Simulation summary

Formula, Space group, Functional, Result
SrAgVO4, P21/m, r2SCAN meta-GGA, effective hole mass along a direction tilted 2° from the c axis 1.9 m_e; hole effective mass along [010] 3.4 m_e; hole eff. mass (2° from bc-plane normal) 21 m_e
BaCuBSe3, C2/m, r2SCAN+rVV10, hull distance 83 meV atom⁻¹; cohesive energy per atom 4.35 eV per atom; ρ_calc 5.13 g/cc
Ba4PdAu, P4/mmm, r2SCAN meta-GGA, density of states at the Fermi level with spin-orbit coupling 0.71 per eV per atom
Ti2PTe, R3m, r2SCAN meta-GGA, unscreened intraband plasma energy 3.84 eV; lowest bare plasma energy over all polarisations 3.78 eV; energy of the lowest-lying plasmon 19.11 eV; solar absorptance of an opaque sample 50 %; daylight transmittance of a 10 nm film 34 %; width of the hyperbolic region 0.00 eV
Y2RuPdAl4, Amm2, r2SCAN meta-GGA, absorptive part of the interband relative permittivity at 0.5 eV 63; absorptive part of the interband relative permittivity at 0.75 eV 43; absorptive part of the interband relative permittivity at 1 eV 27; absorptive part of the interband relative permittivity at 1.25 eV 24; absorptive part of the interband relative permittivity at 1.5 eV 20; absorptive part of the interband relative permittivity at 2 eV 15
Ca3Ir7B2, R-3m, r2SCAN meta-GGA, nearest-neighbour bond length d(Ir–B) 2.16 Å; Ir–Ir nearest-neighbor distance 2.68 Å; nearest-neighbour bond length d(Ca–Ir) 3.11 Å
HfCuAl, P-62m, r2SCAN meta-GGA, avg. Im ε_inter for λ from 800 to 2500 nm 41
In3Bi, I4/mmm, r2SCAN+rVV10, principal EFG component V_zz at the Bi site 6.65 ×10²¹ V/m²; (V_xx − V_yy)/V_zz at the Bi site 0.00; absolute value of the nuclear quadrupole coupling constant of bismuth 67.9 MHz; frequency of the uppermost Bi NQR line 11.3 MHz